Formula  Symmetry  Method  Enthalpy of formation [eV atom⁻¹]  observed
Rb3OsO4(OH)2  P21/m  r²SCAN  -1.46  -
Ta3Zn3C  Fd-3m  r²SCAN  -0.39  -
Ca2K3O6Pu  C2/m  r²SCAN+U  -2.70  -
S5Sb3Tl  P21/c  r²SCAN+rVV10  -0.36  -
SrRhV2O8  P-3m1  r²SCAN  -2.26  -
K2AgNbS4  Fddd  r²SCAN+rVV10  -1.12  -
CrMn3Na3Se8  R-3m  r²SCAN  -0.96  -
orthorhombic GeS2  Fdd2  r²SCAN+rVV10  -0.39  GeS2 (phase not stated): formation enthalpy -125.4 kJ/mol, or -0.4332 eV/atom (298 K)
kappa-phase BRe4Zr9  -  r²SCAN  -0.31  -
Ga4ScTa2  I4/mmm  r²SCAN  -0.42  -
hydronium bisulfate  P212121  r²SCAN+rVV10  -1.21  -
CoFe6Pt  P4/mmm  r²SCAN  -0.16  -